Simulation summary

With r2SCAN+rVV10//rev-vdW-DF2, we obtain for the reaction Si3H8* + Cl* → SiH3SiH2SiH2* + HCl* on Si-terminated CoSi2(111) precovered with 9.0 Cl per nm² (1.12 nm² cell) (remark: the same calculation in rev-vdW-DF2 missed its lab check on clean surfaces' barriers; the surface itself rearranges; the layer rearranges into a higher form than its reference, and a lower one may exist; the barrier may be too high, as the path starts above the reactants' lowest state; may include a further rebuilding of the surface; a lower path may have been missed; only an estimate, as no saddle converged) an activation barrier from the separately adsorbed reactants of 2.78 eV and a reverse activation barrier from the separately adsorbed products of 2.31 eV.